Computed values

crystal	system	functional	remark	standard-state Gibbs free energy change (25 °C) [kJ/mol]
aqueous conversion of [Hg(SO4)(OH)(H2O)2]⁻ (distorted seesaw, singlet, ligand bound by 1 sulfuryl O) to [Hg(SO4)(OH)(H2O)]⁻ (T-shaped, singlet, ligand bound by 1 sulfuryl O)	balanced by liquid water; ligand, in any protonation state: sulfate	PBE0-D3(BJ)/SMD//B3LYP-D4 with no outer waters	not checked against measurements	-4.5
aqueous conversion of [Zr(C4H4O5)(OH)2(H2O)2] (distorted pentagonal bipyramidal, singlet, ligand bound by 1 alcohol OH and 2 carboxyl O, protonated at coordinated alcohol O) to [Zr(C4H5O5)(OH)3(H2O)] (octahedral, singlet, ligand bound by 1 alcohol OH and 1 carboxyl O, protonated at carboxyl O and coordinated alcohol O)	balanced by liquid water; ligand, in any protonation state: L-malate	PBE0-D3(BJ)/SMD//B3LYP-D4 with no outer waters	not checked against measurements	3.5
aqueous conversion of [Cu(NH2OH)3(H2O)3]²⁺ (octahedral, doublet, ligand bound by 1 O on N and 2 amine N, protonated at O on N ×2 and amine N) to [Cu(NH2OH)3(H2O)2]²⁺ (square pyramidal, doublet, ligand bound by 1 O on N and 2 amine N, protonated at O on N ×2 and amine N)	balanced by liquid water; ligand, in any protonation state: hydroxylamine	r2SCAN-D4/SMD//B3LYP-D4 with no outer waters	not checked against measurements	3.2
aqueous conversion of [Sc(H3SiO4)2(H2O)4]⁺ (octahedral, singlet, ligand bound by 2 O, protonated at O ×6) to [Sc(H3SiO4)2(H2O)5]⁺ (pentagonal bipyramidal, singlet, ligand bound by 2 O, protonated at O ×6)	balanced by liquid water; ligand, in any protonation state: silicate	ωB97M-V/SMD//B3LYP-D4 with no outer waters	not checked against measurements	17.5
aqueous [Ti(NH3)(OH)4(H2O)] (oct, singlet) → [Ti(NH3)(OH)4] (TBP, singlet) conversion	H₂O(l) used to balance the equation	ωB97M-V/SMD//B3LYP-D4 with 12 explicit outer waters and a learned potential's vibrations	not checked against measurements; unsure by about 10 kJ/mol; a structure keeps a stray imaginary mode	8.0
aqueous conversion of [WO(C4H4O6)(OH)(H2O)] (square pyramidal, doublet, ligand bound by 1 alcohol O and 1 carboxyl O, protonated at alcohol O and carboxyl O) to [WO(C4H5O6)(OH)2(H2O)2] (octahedral, doublet, ligand bound by 1 carboxyl O, protonated at alcohol O ×2 and carboxyl O)	balanced by liquid water; ligand, in any protonation state: L-tartrate	ωB97M-V/SMD//B3LYP-D4 with 12 explicit outer waters and a learned potential's vibrations	not checked against measurements; unsure by about 10 kJ/mol	6.0
aqueous conversion of [Cu(C5H8NO2)(H2O)4]⁺ (octahedral, doublet, ligand bound by 1 amine N and 1 carboxyl O) to [Cu(C5H8NO2)(H2O)3]⁺ (square pyramidal, doublet, ligand bound by 1 amine N and 1 carboxyl O)	balanced by liquid water; ligand, in any protonation state: L-prolinate	r2SCAN-D4/SMD//B3LYP-D4 with no outer waters	not checked against measurements	-2.3
the aqueous conversion of [VO(C5H7O2)(H2O)3]⁺ (distorted octahedral, doublet, ligand bound by 2 carbonyl O) to [VO(C5H7O2)(H2O)2]⁺ (square pyramidal, doublet, ligand bound by 2 carbonyl O)	balanced by liquid water; ligand, in any protonation state: acetylacetonate	ωB97M-V/SMD//B3LYP-D4 with no outer waters	not checked against measurements	5.6